First-principles data

Calculations on the neutral germanium self-interstitial in ordered Ge0.6Si0.4 (Imm2, No. 44) (30-atom supercell, Ge-rich conditions) with PET-OMat-S (machine-learned potential) yield a formation energy E_f of 3.5 eV.
With r²SCAN, we obtain for a (0001) film of Co (about 10 Å thick, with Ir for the outermost Co) a net spin moment of 1.2 μB/atom.
With r²SCAN, we obtain for a nitrogen-on-oxygen substitution (site 5 of 5) in Li4TeO5 (P-1, No. 2) (site fraction 1/20) a net spin magnetic moment per cell of 1 μB and a maximum spin magnetic moment on a single atom of 0.687 μB.
Calculations on TaRu3Al2 (P4/mmm) with GGA-PBEsol yield an electronic density of states near the Fermi level (within about 0.4 eV) of 0.429 states/eV per atom.
Calculations on a neutral interstitial oxygen atom in C15 YbAl2 (cell size N_atoms = 24) with r²SCAN (remark: doubtful: the average over energy may be far from the value at the Fermi level itself, and can even change the other way) yield an electronic density of states near the Fermi level (within about 0.4 eV) of 2.977 states/eV per atom.
Calculations on KTbS2 (R-3m, No. 166) with PBEsol+SOC yield a net spin moment of 1.5 μB/atom.
With PET-OMat-S (machine-learned potential), we obtain for Pb5SSe3Te(100) surface (I4mm, No. 107) (8.7-Å-thick slab) a surface energy σ of 0.2 J/m².
Calculations on KCNS (Pbcm, No. 57) with r²SCAN yield an E_form of -0.6 eV atom⁻¹. Measurements on KCNS (Pbcm) find a formation enthalpy of -200.2 kJ/mol (298 K).
With MS-B86bl, we obtain for a neutral titanium antisite on the hafnium site in ordered Hf0.25Ti0.75N (I4/mmm, No. 139) (cell size N_atoms = 32) an electronic density of states near the Fermi level (within about 0.4 eV) of 0.419 states/eV per atom.
With r²SCAN, we obtain for a magnesium-on-antimony substitution (6-fold site) in Sb4Te3 (R-3m, No. 166) (site fraction 1/16) a substitution energy E_sub of -1.8 eV.
With EAM (force field), we obtain for FePd2Ni5 (I4/mmm) a frequency of the lowest Γ-point optical mode (negative values denote imaginary frequencies) of 113.9 cm-1.
With GGA-PBEsol, we obtain for ScVO3 (Pnma, No. 62) a maximum spin magnetic moment on a single atom of 1.508 μB.
Calculations on a neutral palladium antisite on the cobalt site in CoPdNi5 (I4mm, No. 107) (cell size N_atoms = 35) with GGA-PBEsol yield an electronic density of states near the Fermi level (within about 0.4 eV) of 1.388 states/eV per atom, a DOS spin polarization near E_F of -62.79 %, a net spin magnetic moment per cell of 24.38 μB and a maximum spin magnetic moment on a single atom of 1.765 μB.
Calculations on LiVTiSe4(010) surface (Cm, No. 8) (6.9-Å-thick slab) with r²SCAN (remark: doubtful: it includes the strain energy of another functional's geometry) yield a surface energy σ of 0.5 J/m².
Calculations on V2CoNiSi2(11-20) surface (R-3m, No. 166) (7.6-Å-thick slab) with PET-OMat-S (machine-learned potential) yield a surface energy σ of 1.9 J/m².
Calculations on Sr3Cu2Ge3 (Cmcm, No. 63) with HSE12s yield a computed bandgap of 0.0 eV.